Q: What does r²SCAN with HSE06 band edges give for a Bi interstitial (Biᵢ) in Mg₃BiN (Pm3̄m) (remark: further charges may be stable)?
A: The zero phonon line (electron capture at charge 0) is 0.68 eV, the relaxation energy (electron capture at charge 0) is 0.22 eV, the mean phonon energy (electron capture at charge 0) is 25 meV, the emission peak if radiative (electron capture at charge 0) is 0.46 eV and the emission width at 300 K (electron capture at charge 0) is 0.26 eV.

Q: What does r²SCAN with HSE06 band edges give for Nb at the Hf position (NbHf) in Ca₆HfO₈ (Fm3̄m)?
A: The zero phonon line (hole capture at charge 0) is 4.56 eV, the relaxation energy (hole capture at charge 0) is 1.17 eV, the mean phonon energy (hole capture at charge 0) is 68 meV, the emission peak if radiative (hole capture at charge 0) is 3.39 eV and the emission width at 300 K (hole capture at charge 0) is 0.71 eV.

Task: estimate the r²SCAN with HSE06 band edges result for Pd on Na's site in Na2PdP2O7 (C2/c) (remark: further charges may be stable).
Answer: zero phonon line (electron capture at charge +1) 2.14 eV

Task: estimate the r²SCAN with HSE06 band edges result for Mn on Zr's site in ZrO2 (P42/nmc).
Answer: zero phonon line (hole capture at charge -2) 3.01 eV, relaxation energy (hole capture at charge -2) 1.21 eV, mean phonon energy (hole capture at charge -2) 46 meV, lower bound on the Huang Rhys factor (hole capture at charge -2) 26.5, classical barrier to nonradiative capture (hole capture at charge -2) 0.67 eV and emission peak if radiative (hole capture at charge -2) 1.81 eV

Task: estimate the HSE06 result for a P interstitial (Pᵢ) in zinc-blende indium phosphide (F4̄3m).
Answer: zero phonon line (hole capture at charge 0) 0.73 eV, relaxation energy (hole capture at charge 0) 0.60 eV, mean phonon energy (hole capture at charge 0) 22 meV and classical barrier to nonradiative capture (hole capture at charge 0) 0.01 eV

Task: estimate the r²SCAN with HSE06 band edges result for vanadium at the Sr position in ordered Ba₀.₂₅Sr₀.₇₅F₂ (Pm3̄m).
Answer: zero phonon line (hole capture at charge 0) 5.51 eV, relaxation energy (hole capture at charge 0) 2.24 eV, mean phonon energy (hole capture at charge 0) 37 meV, lower bound on the Huang Rhys factor (hole capture at charge 0) 61.2, classical barrier to nonradiative capture (hole capture at charge 0) 1.19 eV and emission peak if radiative (hole capture at charge 0) 3.27 eV

Q: What does r²SCAN with HSE06 band edges give for an Al-on-N antisite (AlN) in Al₁₇O₂₁N₃ (P1) (1a site at (0.48, 0.24, 0.51))?
A: The zero phonon line (hole capture at charge 0) is 4.50 eV, the relaxation energy (hole capture at charge 0) is 1.35 eV, the mean phonon energy (hole capture at charge 0) is 67 meV, the lower bound on the Huang Rhys factor (hole capture at charge 0) is 20.1, the classical barrier to nonradiative capture (hole capture at charge 0) is 1.83 eV and the emission peak if radiative (hole capture at charge 0) is 3.14 eV.

Task: estimate the r²SCAN with HSE06 band edges result for a Ta interstitial (Taᵢ) in M'-yttrium tantalate (P2/c).
Answer: zero phonon line (electron capture at charge +5) 3.00 eV, relaxation energy (electron capture at charge +5) 0.96 eV, mean phonon energy (electron capture at charge +5) 60 meV, lower bound on the Huang Rhys factor (electron capture at charge +5) 16.0, classical barrier to nonradiative capture (electron capture at charge +5) 1.08 eV and emission peak if radiative (electron capture at charge +5) 2.04 eV

Q: What does r²SCAN with HSE06 band edges give for W at the Zr position (WZr) in ordered Hf₀.₅Zr₀.₅O₂ (Cmmm) (remark: further charges may be stable)?
A: The zero phonon line (hole capture at charge +1) is 3.21 eV, the relaxation energy (hole capture at charge +1) is 1.13 eV, the mean phonon energy (hole capture at charge +1) is 80 meV, the emission peak if radiative (hole capture at charge +1) is 2.08 eV and the emission width at 300 K (hole capture at charge +1) is 0.74 eV.

Q: What does r²SCAN with HSE06 band edges give for a B interstitial (Bᵢ) in B₂AsP (P4̄m2) (remark: further charges may be stable)?
A: The zero phonon line (electron capture at charge +1) is 1.10 eV and the relaxation energy (electron capture at charge +1) is 0.79 eV.

Task: estimate the r²SCAN+rVV10 with HSE06 band edges result for Sn on Bi's site in Bi2WO4(TeO3)2 (C2/c).
Answer: zero phonon line (hole capture at charge -1) 1.98 eV, relaxation energy (hole capture at charge -1) 0.86 eV, mean phonon energy (hole capture at charge -1) 52 meV, lower bound on the Huang Rhys factor (hole capture at charge -1) 16.7, classical barrier to nonradiative capture (hole capture at charge -1) 0.37 eV and emission peak if radiative (hole capture at charge -1) 1.12 eV

Q: What does DD-RSH-CAM give for a substitutional Na atom (NaSi) in diamond cubic silicon?
A: The zero phonon line (electron capture at charge +1) is 0.66 eV, the relaxation energy (electron capture at charge +1) is 0.05 eV, the emission peak if radiative (electron capture at charge +1) is 0.61 eV and the emission width at 300 K (electron capture at charge +1) is 0.12 eV.

Task: estimate the r²SCAN with HSE06 band edges result for W at the Nb position (WNb) in CuNb₃O₈ (P2₁/c) (crystallographic site 4e, x/a = 0.25, y/b = 0.75, z/c = 0.42) (remark: further charges may be stable).
Answer: zero phonon line (hole capture at charge 0) 1.43 eV, relaxation energy (hole capture at charge 0) 0.22 eV, mean phonon energy (hole capture at charge 0) 72 meV, emission peak if radiative (hole capture at charge 0) 1.21 eV and emission width at 300 K (hole capture at charge 0) 0.31 eV

Task: estimate the r²SCAN with HSE06 band edges result for a Be interstitial (Beᵢ) in ZnBe₃Te₄ (P4̄3m) (remark: further charges may be stable).
Answer: zero phonon line (hole capture at charge 0) 1.39 eV, relaxation energy (hole capture at charge 0) 0.18 eV, mean phonon energy (hole capture at charge 0) 48 meV, emission peak if radiative (hole capture at charge 0) 1.21 eV and emission width at 300 K (hole capture at charge 0) 0.25 eV

Task: estimate the r²SCAN with HSE06 band edges result for W at the Ta position (WTa) in lithiowodginite (LiTa₃O₈) (crystallographic site 4e, x/a = 0, y/b = 0.67, z/c = 0.25).
Answer: zero phonon line (hole capture at charge 0) 3.80 eV, relaxation energy (hole capture at charge 0) 0.84 eV, mean phonon energy (hole capture at charge 0) 96 meV, emission peak if radiative (hole capture at charge 0) 2.96 eV and emission width at 300 K (hole capture at charge 0) 0.69 eV

Task: estimate the r²SCAN+rVV10 with HSE06 band edges result for Nb on Te's site in Te2SO7 (Pmn21) (remark: further charges may be stable).
Answer: zero phonon line (hole capture at charge -1) 2.83 eV, relaxation energy (hole capture at charge -1) 1.44 eV, mean phonon energy (hole capture at charge -1) 41 meV, classical barrier to nonradiative capture (hole capture at charge -1) 0.34 eV, emission peak if radiative (hole capture at charge -1) 1.39 eV and emission width at 300 K (hole capture at charge -1) 0.70 eV

Task: estimate the r²SCAN with HSE06 band edges result for a B interstitial (Bᵢ) in orthorhombic bismuth triborate (remark: further charges may be stable).
Answer: zero phonon line (hole capture at charge +1) 3.08 eV, relaxation energy (hole capture at charge +1) 1.09 eV, emission peak if radiative (hole capture at charge +1) 1.99 eV and emission width at 300 K (hole capture at charge +1) 0.78 eV

Task: estimate the r²SCAN with HSE06 band edges result for an O interstitial (Oᵢ) in Ba₃Sc₄O₉ (R3̄m) (remark: further charges may be stable).
Answer: zero phonon line (electron capture at charge 0) 3.18 eV

Q: What does r²SCAN with HSE06 band edges give for a Sr interstitial (Srᵢ) in Sr₂(NO₃)(OH)₃ (P6̄2m) (remark: further charges may be stable)?
A: The zero phonon line (hole capture at charge +1) is 2.38 eV.

Task: estimate the HSE06 result for P at the W position (PW) in 2H-tungsten disulfide (P6₃/mmc) (remark: further charges may be stable).
Answer: zero phonon line (electron capture at charge 0) 1.27 eV, relaxation energy (electron capture at charge 0) 0.04 eV, emission peak if radiative (electron capture at charge 0) 1.23 eV and emission width at 300 K (electron capture at charge 0) 0.11 eV

Task: estimate the r²SCAN with HSE06 band edges result for W on Ta's site in CsTaB2O6 (Pmn21).
Answer: zero phonon line (hole capture at charge 0) 4.03 eV

Task: estimate the r²SCAN with HSE06 band edges result for Nb on Ti's site in TiSnO4 (I41md) (remark: further charges may be stable).
Answer: zero phonon line (hole capture at charge 0) 3.24 eV and classical barrier to nonradiative capture (hole capture at charge 0) 2.16 eV

Q: What does HSE06 give for Cr at the Ge position (CrGe) in zinc-blende Ge₀.₅Si₀.₅?
A: The zero phonon line (hole capture at charge -1) is 0.59 eV, the relaxation energy (hole capture at charge -1) is 0.20 eV, the mean phonon energy (hole capture at charge -1) is 28 meV, the emission peak if radiative (hole capture at charge -1) is 0.38 eV and the emission width at 300 K (hole capture at charge -1) is 0.25 eV.

Q: What does r²SCAN with HSE06 band edges give for W at the U position (WU) in δ-uranium trioxide (remark: further charges may be stable; The perfect crystal gains by a distortion that a defect or a carrier set off in another calculation, so it is probably unstable at 0 K, and these numbers are for the undistorted form)?
A: The zero phonon line (electron capture at charge +1) is 1.99 eV and the emission peak if radiative (electron capture at charge +1) is 1.47 eV.

Q: What does r²SCAN with HSE06 band edges give for W at the Ta position (WTa) in Sr₂ScTaO₆ (P2₁/c) (remark: further charges may be stable)?
A: The zero phonon line (hole capture at charge 0) is 4.06 eV, the relaxation energy (hole capture at charge 0) is 0.97 eV, the mean phonon energy (hole capture at charge 0) is 86 meV, the emission peak if radiative (hole capture at charge 0) is 3.09 eV and the emission width at 300 K (hole capture at charge 0) is 0.70 eV.

Task: estimate the r²SCAN with HSE06 band edges result for W on Ta's site in Sr4Ta2O9 (P63/m).
Answer: zero phonon line (hole capture at charge 0) 4.25 eV, relaxation energy (hole capture at charge 0) 1.16 eV, mean phonon energy (hole capture at charge 0) 68 meV, lower bound on the Huang Rhys factor (hole capture at charge 0) 17.0, classical barrier to nonradiative capture (hole capture at charge 0) 2.07 eV and emission peak if radiative (hole capture at charge 0) 3.09 eV

Q: What does r²SCAN with HSE06 band edges give for an As interstitial (Asᵢ) in CuPt-ordered GaAs₀.₅P₀.₅?
A: The zero phonon line (hole capture at charge -1) is 0.99 eV, the relaxation energy (hole capture at charge -1) is 0.26 eV, the mean phonon energy (hole capture at charge -1) is 28 meV, the emission peak if radiative (hole capture at charge -1) is 0.73 eV and the emission width at 300 K (hole capture at charge -1) is 0.29 eV.

Task: estimate the r²SCAN with HSE06 band edges result for interstitial H (Hᵢ) in BaGa₂Si₂O₈ (C2/c).
Answer: zero phonon line (hole capture at charge 0) 4.36 eV, relaxation energy (hole capture at charge 0) 2.24 eV, mean phonon energy (hole capture at charge 0) 62 meV, classical barrier to nonradiative capture (hole capture at charge 0) 0.51 eV, emission peak if radiative (hole capture at charge 0) 2.13 eV and emission width at 300 K (hole capture at charge 0) 0.96 eV

Task: estimate the r²SCAN with HSE06 band edges result for W on Ta's site in Sr4RhTaO8 (Cmmm).
Answer: zero phonon line (hole capture at charge 0) 2.58 eV, relaxation energy (hole capture at charge 0) 0.73 eV, mean phonon energy (hole capture at charge 0) 63 meV, lower bound on the Huang Rhys factor (hole capture at charge 0) 11.6, classical barrier to nonradiative capture (hole capture at charge 0) 1.18 eV and emission peak if radiative (hole capture at charge 0) 1.85 eV

Task: estimate the r²SCAN with HSE06 band edges result for interstitial H (Hᵢ) in strontium fluorovanadate (Sr₅V₃O₁₂F) (P6₃/m) (remark: further charges may be stable).
Answer: zero phonon line (hole capture at charge -1) 4.13 eV, relaxation energy (hole capture at charge -1) 2.83 eV, emission peak if radiative (hole capture at charge -1) 1.30 eV and emission width at 300 K (hole capture at charge -1) 0.93 eV

Q: What does r²SCAN with HSE06 band edges give for Sr on Hf's site in Sr7Hf(BO3)6 (R-3) (remark: further charges may be stable)?
A: The zero phonon line (electron capture at charge -1) is 4.04 eV, the relaxation energy (electron capture at charge -1) is 1.16 eV, the classical barrier to nonradiative capture (electron capture at charge -1) is 1.78 eV and the emission peak if radiative (electron capture at charge -1) is 2.88 eV.

Task: estimate the r²SCAN with HSE06 band edges result for an Al vacancy (VAl) in GaAl₂P₃ (Cc) (4a site at (0.5, 0.08, 0.5)) (remark: further charges may be stable).
Answer: zero phonon line (hole capture at charge -2) 1.38 eV, relaxation energy (hole capture at charge -2) 0.19 eV, mean phonon energy (hole capture at charge -2) 30 meV, emission peak if radiative (hole capture at charge -2) 1.19 eV and emission width at 300 K (hole capture at charge -2) 0.25 eV